evGW@r²SCAN gives a Mg atom occupying a Li lattice site in LiCl2 (P-1) (1 of 8 replaced) (remark: doubtful) a calculated max. energy gap near E_F of 4.550 eV.
HLE17 gives a N atom occupying a C lattice site (site 5 of 7) in V2Nb3Ta2C7 (R3m) (doped with 4.76% nitrogen) a mean density of states in a window of roughly ±0.4 eV centred on E_F of 0.502 states/eV per atom.
GGA-PBEsol predicts that a neutral Pt vacancy (next to 7 Mg, 1 Mn and 4 Pt) in Mg5MnPt6 (Immm) (supercell size: 24 atoms) has a mean density of states in a window of roughly ±0.4 eV centred on E_F of 0.296 states/eV per atom, a spin polarisation near the Fermi level of -9.35 %, a total magnetization of the cell of 8.58 Bohr magnetons and a highest spin moment of any atom of 3.868 Bohr magnetons.
rVV10 gives In16MgSe15 (P3m1) a calculated max. energy gap near E_F of 0.325 eV and a calculated E_LUMO − E_HOMO of 0.016 eV.
r²SCAN predicts that the (0001) Y2Pt6Si surface (R-3m) (5.8 Å thick layer) has a mean density of states in a window of roughly ±0.2 eV centred on E_F of 0.542 states/eV per atom.
HSE predicts that ZnCd5S2SeTe3 (Cm) has a V/N of 29.7 Å3/atom.
GGA-PBEsol gives a (110) film of YScPd2 (about 7 Å thick, with Cu for the outermost Pd) a mean density of states in a window of roughly ±0.2 eV centred on E_F of 0.975 states/eV per atom.
r²SCAN+D3(BJ) predicts that a Se atom occupying a Te lattice site in V3Te2 (I4/mmm) (1 of 10 replaced) has a lattice constant a of 3.255 Å, a c-axis lattice parameter of 17.65 Å, a mean dopant-site bond length (CN = 5) of 2.568 Å and a relative change in volume per atom of -1.167 %.
GGA-PBEsol gives a Mg atom occupying a Ge lattice site in GeSe2 (I-42d) (1 of 16 replaced) (remark: doubtful: the moment doesn't fit the electron count, so bands are partly filled on this k-mesh) a total magnetization of the cell of 1.75 Bohr magnetons and a highest spin moment of any atom of 0.116 Bohr magnetons.
r²SCAN gives WCo2Ni (I-4m2) a formation energy from the elements of 0.06 eV/atom.
GGA-PBEsol predicts that the (11-20) surface of SrPtAl2 (R-3m) (4.3 Å film) has a mean density of states in a window of roughly ±0.2 eV centred on E_F of 0.588 states/eV per atom.
LDA predicts that Li3SrNb4O12 (Im-3) has a mean density of states in a window of roughly ±0.4 eV centred on E_F of 0.145 states/eV per atom.
r²SCAN predicts that the (1 1 0) Fe4Ge surface (I4/m) (13.1 Å thick layer) has a calculated bandgap energy of 0.00 eV.
rMS-RPBEl gives Au3Ag2In (Pmmn) a mean density of states in a window of roughly ±0.4 eV centred on E_F of 0.267 states/eV per atom.
HSE gives La3FeAl2O9 (P-3m1) (remark: doubtful) a calculated max. energy gap near E_F of 3.606 eV.
HSE gives a neutral Cs vacancy in CsKZnSn (Amm2) (supercell size: 32 atoms) a calculated max. energy gap near E_F of 0.475 eV, a total magnetization of the cell of 1 Bohr magnetons and a highest spin moment of any atom of 0.123 Bohr magnetons.
HSE predicts that the (10-10) surface of La4AgZn2Al (R-3m) (6.1 Å film) has a mean density of states in a window of roughly ±0.2 eV centred on E_F of 0.686 states/eV per atom.
LDA gives InAl2Sb3 (Cc) (remark: doubtful: it includes the strain energy of another functional's geometry) a formation energy from the elements of -0.12 eV/atom.
r²SCAN+rVV10 predicts that a Ni atom occupying a Cu lattice site in infinite-layer CaCuO2 (1 of 8 replaced) (remark: doubtful) has a spin polarisation near the Fermi level of -19.65 %.
TASK predicts that the (11-20) surface of BaSrMgPd (R3m) (4.6 Å film) has a work function φ of 2.11 eV.
HSE gives the (0 1 0) MgY3Pd2CuAl2 surface (Amm2) (12.3 Å thick layer) a mean density of states in a window of roughly ±0.2 eV centred on E_F of 0.498 states/eV per atom.
HSE gives a neutral Ca vacancy in CaAuAs (P31m) (27-atom cell, from the pure elements) (remark: doubtful: it includes the strain energy of another functional's geometry) an energy of formation of 3.76 eV.
r²SCAN gives the (1 0 0) HfGeO4 surface (P4/nbm) (12.7 Å thick layer) an IP of 7.85 eV.
optPBE-vdW gives an Al atom occupying a Fe lattice site (next to 8 Fe) in Fe6Co2PtNi (P4mm) (doped with 8.33% aluminum) a mean density of states in a window of roughly ±0.4 eV centred on E_F of 0.874 states/eV per atom, a spin polarisation near the Fermi level of -51.95 %, a total magnetization of the cell of 36.59 Bohr magnetons and a highest spin moment of any atom of 2.761 Bohr magnetons.